First-principles data

With r²SCAN, we obtain for indium incorporated on the sodium sublattice (In_Na) (site 1 of 2) in C14 Laves phase Na2Ba (substituted fraction x = 1/24) a substitutional energy of -0.8 eV.
With HSE, we obtain for aluminum incorporated on the silicon sublattice (Al_Si) (next to 2 Ge and 2 Si) in GeSi2 in P2/m, monoclinic (substituted fraction x = 1/16) (remark: doubtful: it includes the strain energy of another functional's geometry) a substitutional energy of 0.9 eV.
With LDA, we obtain for LiZrCu2Au2 in Imm2, orthorhombic (remark: doubtful: it includes the strain energy of another functional's geometry) an E_f of -0.3 eV atom⁻¹.
Calculations on a neutral missing titanium atom (v_Ti) in SrMg2Ti2O7 in Imm2, orthorhombic (24-atom simulation cell, with respect to the elemental phases) with GGA-PBEsol yield an energy of formation of 15.1 eV.
Calculations on bismuth incorporated on the selenium sublattice (Bi_Se) in Zr3Se2Te4 in P-3m1, trigonal (substituted fraction x = 1/8) with rVV10 yield a DOS within ~0.4 eV of E_F of 0.342 states/eV per atom.
Calculations on SrCa3Zn in Cm, monoclinic with r²SCAN yield a mean atomic volume of 39 A^3/atom.
Calculations on CsRhSe2 in R-3m, rhombohedral with M05 yield a calculated band-gap energy of 2.6 eV.
With GGA-PBEsol, we obtain for the (10-10) facet of Pb3CdS2Se2 in R-3m, rhombohedral (3.6-Å-thick slab) an electron affinity of 4.3 eV.
With r²SCAN, we obtain for Fe substituting for Sn in Zn2SnSiN4 in I-4 (1 in 5) a substitutional energy of 1.1 eV.
Calculations on the (110) facet of ordered CoNiGe0.5Si1.5 in Fmm2, orthorhombic (4.4-Å-thick slab) with HISS yield a DOS within ~0.2 eV of E_F of 0.185 states/eV per atom and a maximum spin magnetic moment on a single atom of 1.694 Bohr magnetons.
Calculations on the (110) facet of Mg3La4Ge in P4/mmm, tetragonal (13.9-Å-thick slab) with r2SCAN+SOC (remark: doubtful: it includes the strain energy of another functional's geometry) yield a surface formation energy of 0.8 J m⁻².
With SOGGA11, we obtain for a neutral aluminum interstitial (Al_i) in Sr2In2Al in C2/m, monoclinic (30 atoms per supercell) a DOS within ~0.4 eV of E_F of 0.457 states/eV per atom.